YNiGe [P4/nmm]
functional: HSE06
remark: doubtful: it includes the strain energy of another functional's geometry
E_f: -0.8 eV per atom